Simulation summary

formula & space group & system & method & remark & result \\
\hline
BiAgSrSe$_3$ & P2$_1$/m & Sb$_{\mathrm{Bi}}$ defect, on 1 of 4 sublattice sites & AM05 & doubtful: it includes the strain energy of another functional's geometry & substitution energy 0.4 eV \\
TaCoNi & I4mm & (100) surface, 4.7 Å film & LDA & - & net spin moment 0.2 μ_B/atom \\
rock-salt InAs & - & Mo$_{\mathrm{In}}$ defect, on 1 of 16 sublattice sites & r2SCAN+rVV10 & doubtful & DOS near E$_F$ (about ±0.4 eV) 0.416 states/eV per atom \\
In3GaSe4 & Cm & Ge substituting for In (site 3 of 3), 1 in 12 & HSE06+D3(BJ) & doubtful: it includes the strain energy of another functional's geometry & substitution energy 1.6 eV \\